First-principles data

Q: What does DFT (PBEsol) give for MoCu4Al3 (P4/mmm)?
A: The calculated bandgap energy is 0.0 eV.

Q: What does PBEsol+DMFT give for Cu2NiCo (P4/mmm)?
A: The calculated bandgap energy is 0.0 eV.

Q: What does DFT (PBEsol) give for Nb2CrCN2 (Pm)?
A: The calculated bandgap energy is 0.0 eV.

Task: estimate the HSE06 hybrid DFT result for HfPdAgAl (F-43m) (fixed HfPdAgIn cell).
Answer: calculated bandgap energy 0.0 eV